DFT results

Formula  System  Method  Remark  Pseudocubic short-axis length [Å]  Intermediate pseudo-cubic cell parameter [Å]  Maximum pseudocubic lattice parameter [Å]
non-polar orthorhombic ZrO$_{2}$ (space group Pbcn) co-doped with 12.5 cat.% Sc and 12.5 cat.% Ta  σ = 0, single SQS configuration, Zr$_{24}$Sc$_{4}$Ta$_{4}$O$_{64}$  PBEsol  not checked against measurements  4.932  5.185  5.681
tetragonal P42/nmc HfO$_{2}$ with La and Ta substituting 3.12% and 3.12% of the cations, respectively  σ = 0, single SQS configuration, Hf$_{30}$LaTaO$_{64}$  LDA  not checked against measurements; the tetragonal cell is distorted, and is tetragonal only on average  5.042  5.044  5.104
tetragonal P42/nmc HfO$_{2}$ with Sc and W substituting 6.25% and 3.12% of the cations, respectively  σ = 0, single SQS configuration, Hf$_{29}$Sc$_{2}$WO$_{64}$  r2SCAN  not checked against measurements; the tetragonal cell is distorted, and is tetragonal only on average  5.073  5.075  5.218
P42/nmc tetragonal Hf$_{0.5}$Zr$_{0.5}$O$_{2}$, Be on 6.25% of cation sites, compensating O vacancies on 3.12% of O sites  σ = 0, single SQS configuration, Hf$_{15}$Zr$_{15}$Be$_{2}$O$_{62}$  r2SCAN  not checked against measurements; the tetragonal cell has distorted in this method  5.079  5.085  5.206
Pbcn-phase HfO$_{2}$ with Al substituting 18.8% of the cations, compensated by O vacancies at 4.69% of O sites  σ = 0, single SQS configuration, Hf$_{26}$Al$_{6}$O$_{61}$  r2SCAN  not checked against measurements  4.843  5.147  5.647
antipolar orthorhombic (Pbca) ZrO2 with Si on 12.5% of the cation sites, with the dopants filling adjacent cation planes in turn, normal to the polar phase's c axis  Zr$_{28}$Si$_{4}$O$_{64}$ periodic cell, no epitaxial constraint, relaxed lattice  r2SCAN  not checked against measurements  5.035  5.066  5.235
tetragonal (P42/nmc) HfO2 with La on 12.5% of the cation sites, Ce on 6.25% of the cation sites and compensating vacancies on 3.12% of the O sites  stress-free, one quasi-random Hf26La4Ce2O62 cell  r2SCAN+rVV10  not checked against measurements; the tetragonal cell is distorted, and is tetragonal only on average  5.132  5.164  5.251
antipolar Pbca polymorph of HfO$_{2}$ containing 6.25% vanadium in its cation sublattice and 3.12% nitrogen in its anion sublattice  σ = 0, single SQS configuration, Hf$_{30}$V$_{2}$O$_{62}$N$_{2}$  LDA  not checked against measurements  4.929  4.988  5.161
monoclinic P21/c phase of ZrO$_{2}$ with 3.12% of the O atoms removed for charge compensation and 6.25% of the cations replaced by Sr, layer by layer, in adjacent cation planes normal to the b axis of the ferroelectric phase  Zr$_{30}$Sr$_{2}$O$_{62}$ periodic cell, no epitaxial constraint, relaxed lattice  HSE06  not checked against measurements  5.161  5.230  5.338
Pb-doped antipolar orthorhombic Pbca ZrO$_{2}$ with 6.25% Pb on the cation sites and 3.12% charge-compensating O vacancies on the O sites  σ = 0, single SQS configuration, Zr$_{30}$Pb$_{2}$O$_{62}$  r2SCAN+rVV10  not checked against measurements  5.016  5.125  5.287
P42/nmc-phase HfO$_{2}$ with 12.5% Y and 6.25% Si cation substitution, compensated by vacancies on 3.12% of the O sites  σ = 0, single SQS configuration, Hf$_{26}$Y$_{4}$Si$_{2}$O$_{62}$  HSE06  not checked against measurements; the tetragonal cell is distorted, and is tetragonal only on average  5.099  5.128  5.133
antipolar orthorhombic (Pbca) HfO2 with Yb on 6.25% of the cation sites and compensating vacancies on 1.56% of the O sites  stress-free, one quasi-random Hf30Yb2O63 cell  r2SCAN+rVV10  not checked against measurements  5.004  5.073  5.230
antipolar orthorhombic (Pbca) Hf0.5Zr0.5O2 with Sb on 18.8% of the cation sites and compensating vacancies on 4.69% of the O sites  stress-free, one quasi-random Hf13Zr13Sb6O61 cell  LDA  not checked against measurements; the antipolar phase is strongly distorted  5.001  5.068  5.257
antipolar orthorhombic (Pbca) ZrO2 with Ta on 12.5% of the cation sites and compensating vacancies on 3.12% of the cation sites  stress-free, one quasi-random Zr27Ta4O64 cell  r2SCAN  not checked against measurements  5.017  5.085  5.248
non-polar orthorhombic (Pbcn) HfO2 with Si on 12.5% of the cation sites, with the dopants filling adjacent cation planes in turn, normal to the polar phase's a axis  Hf$_{28}$Si$_{4}$O$_{64}$ periodic cell, no epitaxial constraint, relaxed lattice  PBEsol  not checked against measurements  4.826  5.149  5.584
Al,F-codoped t-HfO$_{2}$ (P42/nmc) with 6.25% Al on the cation sublattice and 3.12% F on the anion sublattice  σ = 0, single SQS configuration, Hf$_{30}$Al$_{2}$O$_{62}$F$_{2}$  LDA  not checked against measurements  4.992  4.997  5.113
P21/c Hf$_{0.5}$Zr$_{0.5}$O$_{2}$ co-doped with 12.5% La and 6.25% Ge on the cation sublattice, charge-compensated by vacancies on 3.12% of O sites  σ = 0, single SQS configuration, Hf$_{13}$Zr$_{13}$La$_{4}$Ge$_{2}$O$_{62}$  LDA  not checked against measurements  5.121  5.163  5.266
monoclinic (P21/c) ZrO$_{2}$ where La occupies 3.12% of the cation sites and Cl occupies 1.56% of the anion sites  σ = 0, single SQS configuration, Zr$_{31}$LaO$_{63}$Cl  r2SCAN+rVV10  not checked against measurements  5.156  5.278  5.280
tetragonal (P42/nmc) Hf0.5Zr0.5O2 with Al on 6.25% of the cation sites, compensating vacancies on 1.56% of the O sites and uncompensated vacancies on 3.12% of the O sites  stress-free, one quasi-random Hf15Zr15Al2O61 cell  LDA  not checked against measurements  4.992  4.995  5.081
monoclinic Hf$_{0.5}$Zr$_{0.5}$O$_{2}$, space group P21/c, with Ti substituted on 25% of the cation sublattice  σ = 0, single SQS configuration, Hf$_{12}$Zr$_{12}$Ti$_{8}$O$_{64}$  HSE06  not checked against measurements  5.062  5.104  5.282
antipolar orthorhombic Hf$_{0.5}$Zr$_{0.5}$O$_{2}$ (Pbca) with 3.12 cat.% Gd, 3.12 cat.% Ga and charge-compensating oxygen vacancies (1.56% of O sites)  σ = 0, single SQS configuration, Hf$_{15}$Zr$_{15}$GdGaO$_{63}$  r2SCAN  not checked against measurements  5.036  5.095  5.247
Pbcn-phase HfO$_{2}$ supercell with 3.12 Y and 3.12 Sc substituents per 100 cation sites and 1.56 charge-compensating vacancies per 100 O sites  σ = 0, single SQS configuration, Hf$_{30}$YScO$_{63}$  PBEsol  not checked against measurements  4.946  5.196  5.661
polar o-ZrO$_{2}$ with 6.25% of the cations replaced by Al and 1.56% of the O sites left vacant as compensation  in-plane cell vectors of the polar phase's (001) plane scaled by +2% biaxial strain, own orientation of lowest energy, one special quasi-random Zr$_{30}$Al$_{2}$O$_{63}$ cell  r2SCAN+rVV10  not checked against measurements  4.985  5.145  5.362
Sn-doped tetragonal HfO$_{2}$ (P42/nmc) with 6.25% of the cation sites substituted  in-plane cell vectors of the polar phase's (111) plane scaled by +2% biaxial strain, own orientation of lowest energy, one special quasi-random Hf$_{30}$Sn$_{2}$O$_{64}$ cell  PBEsol  not checked against measurements; the tetragonal cell is distorted, and is tetragonal only on average  5.076  5.090  5.203
Ti-substituted Pbca Hf$_{0.5}$Zr$_{0.5}$O$_{2}$ (antipolar orthorhombic), Ti/(all cations) = 12.5%  σ = 0, single SQS configuration, Hf$_{14}$Zr$_{14}$Ti$_{4}$O$_{64}$  r2SCAN  not checked against measurements  4.985  5.050  5.214
Si-substituted Pbca Hf$_{0.5}$Zr$_{0.5}$O$_{2}$ (antipolar orthorhombic), Si/(all cations) = 6.25%  in-plane cell vectors of the polar phase's (111) plane scaled by 0% biaxial strain, own orientation of lowest energy, one special quasi-random Hf$_{15}$Zr$_{15}$Si$_{2}$O$_{64}$ cell  r2SCAN+rVV10  not checked against measurements  5.018  5.059  5.218
P42/nmc tetragonal Hf$_{0.5}$Zr$_{0.5}$O$_{2}$, Gd on 6.25% of cation sites, compensating O vacancies on 1.56% of O sites  in-plane cell vectors of the polar phase's (001) plane scaled by -1% biaxial strain, own orientation of lowest energy, one special quasi-random Hf$_{15}$Zr$_{15}$Gd$_{2}$O$_{63}$ cell  PBEsol  not checked against measurements; the tetragonal cell is distorted, and is tetragonal only on average  5.002  5.180  5.207
Ce-doped tetragonal Hf$_{0.5}$Zr$_{0.5}$O$_{2}$ (P42/nmc) with 25% of the cation sites substituted  σ = 0, single SQS configuration, Hf$_{12}$Zr$_{12}$Ce$_{8}$O$_{64}$  HSE06  not checked against measurements; the tetragonal cell is distorted, and is tetragonal only on average  5.162  5.163  5.288
lanthanum and molybdenum co-doped HfO$_{2}$, monoclinic P21/c polymorph, 6.25% and 3.12% of cation sites respectively  σ = 0, single SQS configuration, Hf$_{29}$La$_{2}$MoO$_{64}$  HSE06  not checked against measurements  5.167  5.185  5.372
antipolar orthorhombic (Pbca) HfO2 with Ca on 6.25% of the cation sites and compensating vacancies on 3.12% of the O sites  stress-free, one quasi-random Hf30Ca2O62 cell  LDA  not checked against measurements  4.948  5.039  5.192
antipolar orthorhombic (Pbca) ZrO$_{2}$ with Sn on 6.25% of cation sites and uncompensated O vacancies on 1.56% of O sites  σ = 0, single SQS configuration, Zr$_{30}$Sn$_{2}$O$_{63}$  PBEsol  not checked against measurements  5.014  5.085  5.254
monoclinic (P21/c) HfO$_{2}$ where Gd occupies 6.25% of the cation sites and F occupies 3.12% of the anion sites  σ = 0, single SQS configuration, Hf$_{30}$Gd$_{2}$O$_{62}$F$_{2}$  HSE06  not checked against measurements  5.164  5.193  5.330